Simulation summary

With r2SCAN, we obtain for orthorhombic VNbHf [Imma] an electric field gradient (EFG) Vzz at hafnium nuclei of 6.20 ×10²¹ V/m², a Hf-site field-gradient asymmetry parameter of 0.14, a size of the Hf NMR quadrupolar coupling CQ of 505 MHz, a max. NQR freq. (Hf) of 108 MHz, an electric field gradient (EFG) Vzz at niobium nuclei of -9.39 ×10²¹ V/m² and a Nb-site field-gradient asymmetry parameter of 0.95. With r2SCAN, we obtain for tetragonal InZnBa6 [I4/mmm] an electric field gradient (EFG) Vzz at zinc nuclei of -0.58 ×10²¹ V/m², a Zn-site field-gradient asymmetry parameter of 0.00, a size of the Zn NMR quadrupolar coupling CQ of 1.70 MHz, a max. NQR freq. (Zn) of 0.510 MHz, an electric field gradient (EFG) Vzz at indium nuclei of 1.82 ×10²¹ V/m² and an In-site field-gradient asymmetry parameter of 0.00. Calculations on AgZnNi2F8 [C2/m] with r2SCAN+U yield an electric field gradient (EFG) Vzz at silver nuclei of -23.4 ×10²¹ V/m², an Ag-site field-gradient asymmetry parameter of 0.08, an electric field gradient (EFG) Vzz at zinc nuclei of -4.09 ×10²¹ V/m², a Zn-site field-gradient asymmetry parameter of 0.83, a size of the Zn NMR quadrupolar coupling CQ of 12.1 MHz and a max. NQR freq. (Zn) of 3.28 MHz. Calculations on monoclinic C18H12N2O2Pt [P2_1/c] with r2SCAN+rVV10 yield an electric field gradient (EFG) Vzz at nitrogen nuclei of -3.56 ×10²¹ V/m², a N-site field-gradient asymmetry parameter of 0.06, a size of the N NMR quadrupolar coupling CQ of 1.76 MHz, a max. NQR freq. (N) of 1.34 MHz, an electric field gradient (EFG) Vzz at oxygen nuclei of 12.9 ×10²¹ V/m² and an O-site field-gradient asymmetry parameter of 0.28. With r2SCAN+rVV10, we obtain for C12H12Cl4N2O2Pu [P-1] an electric field gradient (EFG) Vzz at nitrogen nuclei of 1.74 ×10²¹ V/m², a N-site field-gradient asymmetry parameter of 0.78, a size of the N NMR quadrupolar coupling CQ of 0.861 MHz, a max. NQR freq. (N) of 0.814 MHz, an electric field gradient (EFG) Vzz at oxygen nuclei of 2.31 ×10²¹ V/m² and an O-site field-gradient asymmetry parameter of 0.02. Calculations on cubic Rh7La4P6 [Im-3m] with r2SCAN yield an electric field gradient (EFG) Vzz at lanthanum nuclei of 16.1 ×10²¹ V/m², a La-site field-gradient asymmetry parameter of 0.00, a size of the La NMR quadrupolar coupling CQ of 80.0 MHz, a max. NQR freq. (La) of 17.1 MHz, an electric field gradient (EFG) Vzz at phosphorus nuclei of 3.20 ×10²¹ V/m² and a P-site field-gradient asymmetry parameter of 0.00. With r2SCAN+rVV10, we obtain for rhombohedral WTa3SeS7 [R3m] an electric field gradient (EFG) Vzz at tungsten nuclei of -17.7 ×10²¹ V/m², a W-site field-gradient asymmetry parameter of 0.00, an electric field gradient (EFG) Vzz at selenium nuclei of -10.0 ×10²¹ V/m² and a Se-site field-gradient asymmetry parameter of 0.00. With r2SCAN, we obtain for monoclinic Ga3Rh2La2 [C2/m] an electric field gradient (EFG) Vzz at lanthanum nuclei of -12.7 ×10²¹ V/m², a La-site field-gradient asymmetry parameter of 0.69, a size of the La NMR quadrupolar coupling CQ of 63.3 MHz, a max. NQR freq. (La) of 12.9 MHz, an electric field gradient (EFG) Vzz at rhodium nuclei of 11.9 ×10²¹ V/m² and a Rh-site field-gradient asymmetry parameter of 0.18. Calculations on PbDyCuSe3 [Pnma] with r2SCAN yield an electric field gradient (EFG) Vzz at lead nuclei of -6.28 ×10²¹ V/m², a Pb-site field-gradient asymmetry parameter of 0.13, an electric field gradient (EFG) Vzz at copper nuclei of -1.32 ×10²¹ V/m², a Cu-site field-gradient asymmetry parameter of 0.23, a size of the Cu NMR quadrupolar coupling CQ of 7.00 MHz and a max. NQR freq. (Cu) of 3.53 MHz. Calculations on monoclinic Zn3Pt2Ni2 [C2/m] with r2SCAN yield an electric field gradient (EFG) Vzz at nickel nuclei of -0.40 ×10²¹ V/m², a Ni-site field-gradient asymmetry parameter of 0.00, a size of the Ni NMR quadrupolar coupling CQ of 1.57 MHz and a max. NQR freq. (Ni) of 0.785 MHz. Calculations on hexagonal ZnRhBa2 [P6_3/mmc] with r2SCAN+rVV10 yield an electric field gradient (EFG) Vzz at zinc nuclei of 8.18 ×10²¹ V/m², a Zn-site field-gradient asymmetry parameter of 0.00, a size of the Zn NMR quadrupolar coupling CQ of 24.1 MHz and a max. NQR freq. (Zn) of 7.24 MHz. Calculations on tetragonal Mn4WV5 [P4/mmm] with r2SCAN yield an electric field gradient (EFG) Vzz at tungsten nuclei of 17.0 ×10²¹ V/m² and a W-site field-gradient asymmetry parameter of 0.00.